At the r2SCAN meta-GGA level, a cadmium sulphate(010) slab (space group Cmcm, No. 63) (terminated by 2 O, with S beneath) shows an outer atoms move out from slab middle (O) of -0.21 Å. According to r2SCAN+rVV10, a monoclinic cesium tin trichloride(010) slab (space group P2$_1$/c, No. 14) (SnCl-terminated, with Cl, Cl and 2 Cs beneath) has an outer atoms move out from slab middle (Sn) of 0.20 Å and an outer atoms move out from slab middle (Cl) of 0.14 Å. At the r2SCAN meta-GGA level, an orthorhombic yttrium trifluoride(001) slab (terminated by 2 F, with F beneath) shows an outer atoms move out from slab middle (F) of 0.40 Å. At the r2SCAN meta-GGA level, the (101) surface of Pr6N3S4Br (space group Pnma) (ending in S (out of PrNS) over Pr, Pr, S, N, Pr2NS2, S, Pr, PrN (out of PrNS) and Pr) shows an outer atoms move out from slab middle (S) of -0.12 Å.